{"formula": "amorphous Ga₂O₃", "case": "Ga atom (bonded to 5 O; 2.29 Å from the defect) at an O vacancy (charge 0; the missing O was bonded to 4 Ga; nearest metals Ga at 2.0 Å, Ga at 2.1 Å, Ga at 2.3 Å, Ga at 2.3 Å and Ga at 3.1 Å)", "xc": "r²SCAN", "remark": "such values missed their lab check; a learned potential made the glass", "nuclear quadrupole coupling constant C_Q of ⁷¹Ga [MHz]": -19.4, "asymmetry parameter η of the electric field gradient tensor": 0.25}